First-principles data

Calculations on RuCu5Zn6 (Immm) with r2SCAN meta-GGA yield a reflectance at a wavelength of 450 nm of 58 %, a reflectance at a wavelength of 550 nm of 67 %, a reflectance at a wavelength of 633 nm of 70 % and a reflectance at a wavelength of 650 nm of 71 %.
Calculations on Ge1 La1 Sn1 (Cmcm) with r2SCAN meta-GGA yield a reflectance at a wavelength of 450 nm of 47 %, a reflectance at a wavelength of 550 nm of 54 %, a reflectance at a wavelength of 633 nm of 62 % and a reflectance at a wavelength of 650 nm of 63 %.
Calculations on Pd1 Rh2 Zn3 Zr3 (P-62m) with r2SCAN meta-GGA yield a reflectance at a wavelength of 450 nm of 52 %, a reflectance at a wavelength of 550 nm of 54 %, a reflectance at a wavelength of 633 nm of 52 % and a reflectance at a wavelength of 650 nm of 53 %.
Calculations on Ru4 Sb1 Zr3 (R-3m) with r2SCAN meta-GGA yield a reflectance at a wavelength of 450 nm of 52 %, a reflectance at a wavelength of 550 nm of 51 %, a reflectance at a wavelength of 633 nm of 49 % and a reflectance at a wavelength of 650 nm of 50 %.